the gas-phase ligand exchange SiH2Cl2 + Al(N(CH3)2)3 → SiH2ClN(CH3)2 + Al(N(CH3)2)2Cl / ωB97X-D3(BJ) / Si-Cl distance (reacting bond in the first reactant): 2.04 Å / Si-Cl Mayer bond order (reacting bond in the first reactant): 1.18 / Hirshfeld charge on the Si in the first reactant: 0.35 e / Al-N distance (reacting bond in the second reactant): 1.78 Å / Al-N Mayer bond order (reacting bond in the second reactant): 1.11 / Hirshfeld charge on the Al in the second reactant: 0.58 e
the intermediate in the aqueous cleavage of the Si-Cl bond of SiH(SiH3)2-Cl (a cluster model of silicon after a halogen's etch) by water (helped by HF), 3 further explicit waters, etchant at 1 mol/L, associative path; at this point: adduct / B3LYP-D4/C-PCM / Si-Cl distance (bond to the leaving group): 2.456 Å / Si-O distance (new bond): 1.935 Å / angle between the new bond and the bond to the leaving group: 176 degrees
the reactant complex of the gas-phase ligand exchange ScCl3 + SiH3N(CH3)2 → Sc(N(CH3)2)Cl2 + SiH3Cl, singlet / ωB97X-D3(BJ) / Si-Cl distance (bond that the reaction forms): 3.50 Å / Si-Cl Mayer bond order (bond that the reaction forms): 0.03
gas-phase reaction SiCl3(CH2CH2CH3) + cyclo[OSiH2OSiH2OSiH2OSiH2] → SiCl2(CH2CH2CH3)(OSiH2OSiH2OSiH2OSiH2Cl), second reactant: a molecular model of a siloxane ring of four Si; surface modeled: silica / ωB97X-D3(BJ) / Si-Cl distance (reacting bond in the first reactant): 2.04 Å / Si-Cl Mayer bond order (reacting bond in the first reactant): 1.20 / Hirshfeld charge on the Si in the first reactant: 0.36 e / Si-O distance (reacting bond in the second reactant): 1.63 Å / Si-O Mayer bond order (reacting bond in the second reactant): 1.12 / Hirshfeld charge on the Si at the reaction site in the second reactant: 0.5 e
transition state of the gas-phase ligand metathesis of GeCl4 with SiH3N(CH3)2 yielding GeCl3N(CH3)2 and SiH3Cl, singlet path / ωB97X-D3(BJ) / Si-Cl distance (forming bond): 2.33 Å / Si-Cl Mayer bond order (forming bond): 0.65
the reactant complex of the gas-phase oxidative addition IrCp(CO) + SiH2Cl2 → Ir(SiH2Cl)CpCl(CO), triplet / ωB97X-D3(BJ) / Si-Cl distance (bond that the reaction breaks): 2.24 Å / Si-Cl Mayer bond order (bond that the reaction breaks): 0.80 / Ir-Si distance (bond that the reaction forms): 2.37 Å / Ir-Si Mayer bond order (bond that the reaction forms): 0.68 / Ir-Cl distance (bond that the reaction forms): 2.86 Å / Ir-Cl Mayer bond order (bond that the reaction forms): 0.25
the intermediate in the aqueous cleavage of the Si-Cl bond of SiH(SiH3)2-Cl (a cluster model of silicon after a halogen's etch) by HF2⁻, 3 further explicit waters, etchant at 1 mol/L, associative path; at this point: adduct / B3LYP-D4/C-PCM / Si-Cl distance (bond to the leaving group): 2.592 Å / Si-F distance (new bond): 1.760 Å / angle between the new bond and the bond to the leaving group: 179 degrees
gas-phase oxidative addition Rh(MeCp) + SiH2Cl2 → Rh(SiH2Cl)(MeCp)Cl / ωB97X-D3(BJ) / Si-Cl distance (broken bond, in the product): 2.92 Å / Si-Cl Mayer bond order (broken bond, in the product): 0.11 / Rh-Si distance (new bond in the product): 2.31 Å / Rh-Si Mayer bond order (new bond in the product): 0.90 / Rh-Cl distance (new bond in the product): 2.27 Å / Rh-Cl Mayer bond order (new bond in the product): 0.84